DFT results

r2SCAN meta-GGA run on MoCr3 (Cmcm) finished: density = 7.74 g/cm³, energy above competing phases = 103 meV/atom, cohesive energy = 3.90 eV/atom, states at Fermi level = 0.22 per eV per atom
r2SCAN meta-GGA run on Ga2TeSe2 (Cc) finished: density = 5.19 g/cm³, energy above competing phases = 41 meV/atom, cohesive energy = 3.18 eV/atom
r2SCAN+rVV10 run on AgMgInSe3 (Cm) finished: density = 4.94 g/cm³, energy above competing phases = 26 meV/atom, cohesive energy = 3.42 eV/atom
r2SCAN meta-GGA run on WC-type HfS (P-6m2) finished: density = 10.21 g/cm³, energy above competing phases = -149 meV/atom, cohesive energy = 6.35 eV/atom, states at Fermi level = 0.06 per eV per atom
r2SCAN meta-GGA run on Ba2HfS4 (I4/mmm) finished: density = 4.97 g/cm³, energy above competing phases = -6 meV/atom
r2SCAN meta-GGA run on WO3 (P21/c) finished: density = 7.25 g/cm³, energy above competing phases = -60 meV/atom, cohesive energy = 6.42 eV/atom [observed: WO3 (triclinic, P-1): density 7.16 g/cm³, cohesive energy 6.3084 eV per atom (0 K)]
r2SCAN meta-GGA run on DyRu2B (P6222) finished: density = 10.19 g/cm³, energy above competing phases = 209 meV/atom, states at Fermi level = 0.68 per eV per atom
r2SCAN meta-GGA run on Sc5Co4Ag (P4/mmm) finished: density = 5.74 g/cm³, energy above competing phases = 2 meV/atom, cohesive energy = 4.50 eV/atom, states at Fermi level = 0.36 per eV per atom
r2SCAN+rVV10 run on Mg2CdS3 (Fdd2) finished: density = 3.06 g/cm³, energy above competing phases = 39 meV/atom, cohesive energy = 3.72 eV/atom
r2SCAN meta-GGA run on Fe3InGe2 (P6/mmm) finished: density = 7.61 g/cm³, energy above competing phases = 58 meV/atom, cohesive energy = 4.02 eV/atom, states at Fermi level = 0.35 per eV per atom
r2SCAN+rVV10 run on HfZr2N4 (Cmcm) finished: density = 8.19 g/cm³, energy above competing phases = 58 meV/atom, cohesive energy = 7.25 eV/atom
r2SCAN meta-GGA run on TaV2W2Si10 (I4/mmm) finished: density = 7.76 g/cm³, energy above competing phases = 46 meV/atom, cohesive energy = 5.68 eV/atom, states at Fermi level = 0.25 per eV per atom
r2SCAN+rVV10 run on orthorhombic ZnGeN2 finished: density = 6.12 g/cm³, energy above competing phases = -235 meV/atom, cohesive energy = 4.23 eV/atom
r2SCAN meta-GGA run on Ca3Bi2O (Cmcm) finished: density = 5.74 g/cm³, energy above competing phases = 33 meV/atom, cohesive energy = 3.95 eV/atom, states at Fermi level = 0.13 per eV per atom
vdW-DF3-opt2 run on PbSnTeSe (R3m) finished: density = 7.21 g/cm³, energy above competing phases = 13 meV/atom
r2SCAN+U+rVV10 run on La3FeO6 (Cmc21) finished: density = 6.00 g/cm³, energy above competing phases = 28 meV/atom
r2SCAN+rVV10 run on HgGa4As4Se (R3m) finished: density = 6.05 g/cm³, energy above competing phases = 17 meV/atom, cohesive energy = 3.18 eV/atom
r2SCAN meta-GGA run on LaAu9Zn3 (C2/m) finished: density = 14.81 g/cm³, energy above competing phases = -1 meV/atom, cohesive energy = 3.36 eV/atom, states at Fermi level = 0.32 per eV per atom
r2SCAN meta-GGA run on CIPS (CuInP2S6) finished: density = 3.26 g/cm³, energy above competing phases = 0 meV/atom, cohesive energy = 3.53 eV/atom
r2SCAN meta-GGA run on Ba2LaWO6 (P4/mnc) finished: density = 7.19 g/cm³, energy above competing phases = 66 meV/atom, cohesive energy = 6.32 eV/atom
r2SCAN meta-GGA run on LuInO3 (Ibca) finished: density = 8.28 g/cm³, energy above competing phases = 29 meV/atom, cohesive energy = 5.88 eV/atom [observed: LuInO3 (P63cm): density 8.3 g/cm³]
r2SCAN meta-GGA run on Ti6CN3 (P21/m) finished: density = 5.09 g/cm³, energy above competing phases = 108 meV/atom, cohesive energy = 6.40 eV/atom, states at Fermi level = 0.40 per eV per atom
r2SCAN meta-GGA run on Heusler-type Mn3Si finished: density = 7.12 g/cm³, energy above competing phases = 80 meV/atom, cohesive energy = 3.79 eV/atom, states at Fermi level = 0.52 per eV per atom [observed: density 6.6 g/cm³ (cubic, theoretical density)]
r2SCAN meta-GGA run on Sc2CuS (Cmcm) finished: density = 4.34 g/cm³, energy above competing phases = -1 meV/atom, cohesive energy = 4.92 eV/atom, states at Fermi level = 0.49 per eV per atom
r2SCAN meta-GGA run on K3GaS3 (P21/c) finished: density = 2.33 g/cm³, energy above competing phases = -27 meV/atom, cohesive energy = 3.37 eV/atom
r2SCAN meta-GGA run on SrAl4O7 (C2/c) finished: density = 3.25 g/cm³, energy above competing phases = 13 meV/atom, cohesive energy = 6.32 eV/atom [observed: SrAl4O7 (β, orthorhombic, Cmme): density 4.84 g/cm³ (single crystal, X-ray density, phase prepared at high pressure)]
r2SCAN+rVV10 run on Sr5Bi3O (I4/mcm) finished: density = 6.03 g/cm³, energy above competing phases = 16 meV/atom, cohesive energy = 3.81 eV/atom
r2SCAN meta-GGA run on Ca2AuCd5 (Amm2), spin-restricted finished: density = 7.26 g/cm³, cohesive energy = 2.00 eV/atom, states at Fermi level = 0.392 per eV per atom
r2SCAN meta-GGA run on TbOsGa3 (Pm-3m) finished: density = 10.63 g/cm³, energy above competing phases = 8 meV/atom, states at Fermi level = 0.38 per eV per atom
r2SCAN+rVV10 run on anti-Ruddlesden-Popper Sr4Sb2O (I4/mmm) finished: density = 4.79 g/cm³, energy above competing phases = -78 meV/atom, cohesive energy = 4.16 eV/atom
r2SCAN meta-GGA run on ZnMn2Se4 (Fd-3m) finished: density = 5.39 g/cm³, energy above competing phases = 33 meV/atom, cohesive energy = 3.35 eV/atom, states at Fermi level = 0.39 per eV per atom
r2SCAN+rVV10 run on Ga4SnSb2Se (I-4) finished: density = 5.42 g/cm³, energy above competing phases = 58 meV/atom, cohesive energy = 3.18 eV/atom